r2SCAN meta-GGA gives an O atom (bonded to 4 In; 3.86 Å from the defect) at interstitial H (charge +1; as a hydroxyl; nearest metals In at 2.5 Å, In at 2.6 Å, In at 2.6 Å, In at 2.9 Å and In at 3.1 Å) in a-InGaZnO (In:Ga:Zn = 10:1:1) (remark: not checked against measurements; a learned potential made the glass; without the cell's charged background, about 0.2 eV higher per unit of positive charge; with the core hole its sign may differ) an initial-state O 1s core-level binding energy shift relative to the O average in the defect-free film of -0.25 eV and an initial-state contribution to the O 1s binding energy shift, referenced to the same atom with no defect present of -0.05 eV.

r2SCAN meta-GGA predicts that an O atom (bonded to 1 In, 1 Ga and 1 Zn; 2.92 Å from the defect) at an O vacancy holding two H (charge 0; as two H on metals; the missing O was bonded to 2 In and 1 Ga; nearest metals Ga at 1.8 Å, In at 2.1 Å, Zn at 3.0 Å, In at 3.2 Å and Zn at 3.4 Å) in a-InGaZnO (In:Ga:Zn = 5:1:6) (remark: not checked against measurements; a learned potential made the glass; includes a lasting rearrangement of the glass; with the core hole its sign may differ) has an initial-state O 1s core-level binding energy shift relative to the O average in the defect-free film of 0.19 eV and an initial-state contribution to the O 1s binding energy shift, referenced to the same atom with no defect present of -0.25 eV.

r2SCAN meta-GGA gives an O atom (bonded to 3 In; 3.37 Å from the defect) at an O vacancy holding one H (charge +1; as H on metal; the missing O was bonded to 3 In; nearest metals In at 2.0 Å, In at 2.2 Å, In at 2.3 Å, Ga at 3.2 Å and Zn at 3.6 Å) in InGaZnO4 in a low-density amorphous state at 4.75 g/cm³ (remark: not checked against measurements; a learned potential made the glass; without the cell's charged background, about 0.2 eV higher per unit of positive charge; with the core hole its sign may differ) an initial-state O 1s core-level binding energy shift relative to the O average in the defect-free film of 0.15 eV and an initial-state contribution to the O 1s binding energy shift, referenced to the same atom with no defect present of 0.28 eV.

r2SCAN meta-GGA gives an O atom (bonded to 2 In and 2 Zn; 3.04 Å from the defect) at interstitial H (charge -1; as H on metal; nearest metals Zn at 1.7 Å, Zn at 1.8 Å, In at 2.1 Å, Zn at 3.1 Å and Zn at 3.7 Å) in a-InZnO (In:Zn = 1:2) (remark: not checked against measurements; a learned potential made the glass; usually not the lowest form at this charge; without the cell's charged background, about 0.2 eV higher per unit of positive charge; with the core hole its sign may differ) an initial-state O 1s core-level binding energy shift relative to the O average in the defect-free film of 0.33 eV and an initial-state contribution to the O 1s binding energy shift, referenced to the same atom with no defect present of -0.01 eV.

r2SCAN meta-GGA predicts that an O atom (bonded to 2 In and 1 Ga; 2.60 Å from the defect) at interstitial H (charge -1; as H on metal; nearest metals In at 1.9 Å, In at 1.9 Å, Ga at 2.7 Å, Ga at 2.8 Å and Ga at 3.3 Å) in a-InGaO (In:Ga = 1:2) (remark: not checked against measurements; a learned potential made the glass; usually not the lowest form at this charge; without the cell's charged background, about 0.2 eV higher per unit of positive charge; with the core hole its sign may differ) has an initial-state O 1s core-level binding energy shift relative to the O average in the defect-free film of -0.47 eV and an initial-state contribution to the O 1s binding energy shift, referenced to the same atom with no defect present of -0.11 eV.

r2SCAN meta-GGA gives an O atom (bonded to 3 Ga; 2.56 Å from the defect) at an O vacancy holding one H (charge +1; as H on metal; the missing O was bonded to 3 Ga; nearest metals Ga at 1.7 Å, Ga at 1.9 Å, Ga at 2.1 Å, Ga at 3.3 Å and Ga at 3.4 Å) in am-Ga2O3 (remark: not checked against measurements; a learned potential made the glass; without the cell's charged background, about 0.2 eV higher per unit of positive charge; with the core hole its sign may differ) an initial-state O 1s core-level binding energy shift relative to the O average in the defect-free film of -0.01 eV and an initial-state contribution to the O 1s binding energy shift, referenced to the same atom with no defect present of -0.15 eV.

r2SCAN meta-GGA gives an O atom (bonded to 2 In and 1 Zn; 2.77 Å from the defect) at an O vacancy holding one H (charge -1; as H on metal; the missing O was bonded to 3 In and 1 Zn; nearest metals Zn at 1.7 Å, In at 2.1 Å, In at 2.4 Å, In at 2.5 Å and In at 3.5 Å) in a-InGaZnO (In:Ga:Zn = 3:1:2) (remark: not checked against measurements; a learned potential made the glass; it may ionize in a larger cell; metals trap two of the electrons, and in HSE06 such forms are almost never as stable as charge +1; without the cell's charged background, about 0.2 eV higher per unit of positive charge; with the core hole its sign may differ) an initial-state O 1s core-level binding energy shift relative to the O average in the defect-free film of 0.24 eV and an initial-state contribution to the O 1s binding energy shift, referenced to the same atom with no defect present of -0.01 eV.

r2SCAN meta-GGA gives an O atom (bonded to 3 Ga; 2.85 Å from the defect) at an O vacancy (charge 0; the missing O was bonded to 1 In and 2 Ga; nearest metals Ga at 2.0 Å, In at 2.0 Å, Ga at 2.7 Å, Ga at 3.2 Å and In at 3.5 Å) in a-InGaO (In:Ga = 3:1) (remark: not checked against measurements; a learned potential made the glass; with the core hole its sign may differ) an initial-state O 1s core-level binding energy shift relative to the O average in the defect-free film of -0.10 eV and an initial-state contribution to the O 1s binding energy shift, referenced to the same atom with no defect present of -0.14 eV.

r2SCAN meta-GGA gives an O atom (neighbours Zn at 1.96 Å (which has 4 O), Zn at 2.03 Å (4 O), In at 2.05 Å (5 O), In at 2.42 Å (3 O); 3.21 Å from the defect) at an O vacancy holding one H (charge -1; as H on metal; the missing O was bonded to 1 In and 3 Zn; nearest metals Zn at 1.8 Å, Zn at 2.1 Å, In at 2.2 Å, Zn at 2.4 Å and Zn at 3.3 Å) in amorphous In-Zn oxide (In:Zn = 1:1) (remark: not checked against measurements; a learned potential made the glass; it may ionize in a larger cell; metals trap two of the electrons, and in HSE06 such forms are almost never as stable as charge +1; without the cell's charged background, about 0.2 eV higher per unit of positive charge; with the core hole its sign may differ) an initial-state O 1s core-level binding energy shift relative to the O average in the defect-free film of 0.27 eV and an initial-state contribution to the O 1s binding energy shift, referenced to the same atom with no defect present of -0.22 eV.

r2SCAN meta-GGA gives an O atom (bonded to 2 In, 1 Ga and 1 Zn; 3.68 Å from the defect) at an O vacancy holding one H (charge +1; as H on metal; the missing O was bonded to 4 In; nearest metals In at 2.0 Å, In at 2.3 Å, In at 2.6 Å, In at 2.6 Å and In at 3.5 Å) in amorphous In-Ga-Zn oxide (In:Ga:Zn = 4:1:1) (remark: not checked against measurements; a learned potential made the glass; without the cell's charged background, about 0.2 eV higher per unit of positive charge; with the core hole its sign may differ) an initial-state O 1s core-level binding energy shift relative to the O average in the defect-free film of 0.19 eV and an initial-state contribution to the O 1s binding energy shift, referenced to the same atom with no defect present of 0.07 eV.

r2SCAN meta-GGA gives an O atom (bonded to 2 In and 1 Ga; 3.93 Å from the defect) at an O vacancy holding one H (charge -1; as H on metal; the missing O was bonded to 1 In and 2 Ga; nearest metals Ga at 1.5 Å, Ga at 1.7 Å, In at 2.7 Å, Zn at 3.1 Å and In at 3.5 Å) in amorphous In-Ga-Zn oxide (In:Ga:Zn = 1:3:2) (remark: not checked against measurements; a learned potential made the glass; metals trap two of the electrons, and in HSE06 such forms are almost never as stable as charge +1; without the cell's charged background, about 0.2 eV higher per unit of positive charge; with the core hole its sign may differ) an initial-state O 1s core-level binding energy shift relative to the O average in the defect-free film of -0.25 eV and an initial-state contribution to the O 1s binding energy shift, referenced to the same atom with no defect present of -0.11 eV.

r2SCAN meta-GGA gives an O atom (bonded to 1 In and 3 Zn; 3.28 Å from the defect) at an O vacancy holding one H (charge +1; as H on metal; the missing O was bonded to 2 Ga and 1 Zn; nearest metals Ga at 1.8 Å, Zn at 2.3 Å, Ga at 2.3 Å, Zn at 3.1 Å and Ga at 3.1 Å) in a-InGaZnO (In:Ga:Zn = 1:3:6) (remark: not checked against measurements; a learned potential made the glass; without the cell's charged background, about 0.2 eV higher per unit of positive charge; with the core hole its sign may differ) an initial-state O 1s core-level binding energy shift relative to the O average in the defect-free film of 0.29 eV and an initial-state contribution to the O 1s binding energy shift, referenced to the same atom with no defect present of 0.16 eV.

r2SCAN meta-GGA gives an O atom (bonded to 1 In, 1 Ga and 1 Zn; 2.92 Å from the defect) at an O vacancy (charge 0; the missing O was bonded to 2 In, 1 Ga and 1 Zn; nearest metals In at 1.9 Å, In at 2.2 Å, Ga at 2.4 Å, Zn at 3.0 Å and Zn at 3.4 Å) in amorphous In-Ga-Zn oxide (In:Ga:Zn = 2:1:3) (remark: not checked against measurements; a learned potential made the glass; includes a lasting rearrangement of the glass; with the core hole its sign may differ) an initial-state O 1s core-level binding energy shift relative to the O average in the defect-free film of 0.05 eV and an initial-state contribution to the O 1s binding energy shift, referenced to the same atom with no defect present of 0.15 eV.

r2SCAN meta-GGA predicts that an O atom (bonded to 1 Ga and 2 Zn; to 1 In, 1 Ga and 2 Zn without the defect; 2.74 Å from the defect) at an O vacancy (charge +2; the missing O was bonded to 1 In, 1 Ga and 2 Zn; nearest metals Zn at 2.3 Å, Zn at 2.3 Å, Ga at 2.9 Å, Ga at 3.2 Å and In at 3.7 Å) in amorphous In-Ga-Zn oxide (In:Ga:Zn = 4:2:3) (remark: not checked against measurements; a learned potential made the glass; includes a lasting rearrangement of the glass; without the cell's charged background, about 0.2 eV higher per unit of positive charge; with the core hole its sign may differ) has an initial-state O 1s core-level binding energy shift relative to the O average in the defect-free film of 0.01 eV and an initial-state contribution to the O 1s binding energy shift, referenced to the same atom with no defect present of 0.12 eV.

r2SCAN meta-GGA gives an O atom (bonded to 2 In and 1 Zn; 3.86 Å from the defect) at interstitial H (charge -1; as a hydroxyl; nearest metals In at 2.5 Å, In at 2.8 Å, In at 2.8 Å, In at 3.1 Å and In at 3.4 Å) in a-InZnO (In:Zn = 2:1) (remark: not checked against measurements; a learned potential made the glass; metals trap two of the electrons, and in HSE06 such forms are almost never as stable as charge +1; includes a lasting rearrangement of the glass; without the cell's charged background, about 0.2 eV higher per unit of positive charge; with the core hole its sign may differ) an initial-state O 1s core-level binding energy shift relative to the O average in the defect-free film of -0.28 eV and an initial-state contribution to the O 1s binding energy shift, referenced to the same atom with no defect present of -0.18 eV.

r2SCAN meta-GGA gives an O atom (bonded to 1 Ga and 2 Zn; to 1 Ga and 3 Zn without the defect; 2.64 Å from the defect) at an O vacancy (charge +2; the missing O was bonded to 1 Ga and 3 Zn; nearest metals Zn at 2.3 Å, Zn at 2.4 Å, Ga at 2.7 Å, Zn at 2.7 Å and Zn at 3.2 Å) in a-GaZnO (Ga:Zn = 1:5) (remark: not checked against measurements; a learned potential made the glass; without the cell's charged background, about 0.2 eV higher per unit of positive charge; with the core hole its sign may differ) an initial-state O 1s core-level binding energy shift relative to the O average in the defect-free film of 0.17 eV and an initial-state contribution to the O 1s binding energy shift, referenced to the same atom with no defect present of -0.06 eV.